silver in place of an hafnium atom in amorphous Hf41Si11N48, unweighted average over sites
functional: PBEsol on r2SCAN geometries
remark: not checked against measurements; a learned potential made the glass; some hops end in hardly any well; some hops differ from the host atom's; sites were chosen for an easy hop of the host's atom
activation energy offset from hafnium self-diffusion by vacancy hopping (migration energy difference minus vacancy binding energy): -1.10 eV